With HSE12s, we obtain for rhombohedral MnIr2Sn4 (R-3m, #166) (same cell size and shape as MnIr2Al4) a theoretical bandgap energy of 0.0 eV.
With HSE06+D3, we obtain for triclinic C6H8B2Te4 (P-1, #2) a theoretical bandgap energy of 2.4 eV.
Calculations on orthorhombic CZTS (Fmm2, #42) with HSE06 yield a theoretical bandgap energy of 1.2 eV.
Calculations on TaTi2SiC4 (P3m1) (-3% biaxial strain in the (10-10) plane) with r²SCAN+rVV10 yield a theoretical bandgap energy of 0.0 eV.
With HSE06, we obtain for monoclinic Ba4PtSI2 (P2/m, #10) a theoretical bandgap energy of 0.0 eV.
Calculations on triclinic Li2ZnBr2I2 (P1, #1) with RS-DDH yield a theoretical bandgap energy of 5.7 eV.
With HSE06, we obtain for triclinic ordered ZnSiP0.5SbAs0.5 (P1, #1) (P1-ordered, unlike-pair fraction 67%) a theoretical bandgap energy of 1.5 eV.
Calculations on rhombohedral ordered In0.75Ga0.25P0.25As0.75 (R3m, #160) (at 4 GPa) with HSE06 yield a theoretical bandgap energy of 0.6 eV.
With HSE06, we obtain for cubic TaRhNi4 (F-43m, #216) (-1% (111) biaxial strain) a theoretical bandgap energy of 0.0 eV.
With rev-vdW-DF2, we obtain for Ca2TaPt4Si3 (P-4m2) a theoretical bandgap energy of 0.0 eV.
Calculations on Li2CuAsS4 (I-42m) with r2SCAN yield a theoretical bandgap energy of 1.2 eV.
With revPBE0, we obtain for rhombohedral NaScBi2O6 (R3, #146) a theoretical bandgap energy of 2.3 eV.
Calculations on monoclinic ordered Ba0.5Ca0.5Se0.5Te0.5 (P2/m, #10) (Pm-ordered, unlike-pair fraction 67%) with HSE06 yield a theoretical bandgap energy of 2.4 eV.
Calculations on MgCdSTe (R3m) with r2SCAN yield a theoretical bandgap energy of 0.8 eV.
Calculations on Ag2PuCl6 (C2/m) with v2-sregTM yield a theoretical bandgap energy of 0.4 eV.
Calculations on tetragonal ordered AlP0.5Sb0.5 (I-42d, #122) (uniaxial strain ε = -2.4% along [100]) with MS1 yield a theoretical bandgap energy of 1.6 eV.
Calculations on hexagonal Fe2Pd7 (P-62m, #189) with PBEsol yield a theoretical bandgap energy of 0.0 eV.
With HSE06+D3(BJ), we obtain for monoclinic ordered In2S0.5Se0.5Te2 (Cm, #8) (same cell size and shape as Sb4SSeTe4) a theoretical bandgap energy of 0.2 eV.
With HSE06, we obtain for orthorhombic iridium tetrafluoride (Fdd2, #43) (-1% (100) biaxial strain) a theoretical bandgap energy of 1.8 eV.
Calculations on tetragonal Mn8Co10NiPd (I4/mmm, #139) (-2.4% (001) biaxial strain) with r2SCAN yield a theoretical bandgap energy of 0.0 eV.
With r2SCAN, we obtain for CsHgGaF6 (P312) (+4.5% shear strain between [11-20] and [1-100]) a theoretical bandgap energy of 3.8 eV.
With HSE06, we obtain for Hf5Si3 (P63/mcm) a theoretical bandgap energy of 0.0 eV.
With LDA, we obtain for triclinic C6H6In2F2Se4 (P-1, #2) (at 1 GPa) a theoretical bandgap energy of 2.6 eV.
Calculations on monoclinic Na2MnF6 (C2/m, #12) (same cell size and shape as Ag2MnF6) with HSE06 yield a theoretical bandgap energy of 5.3 eV.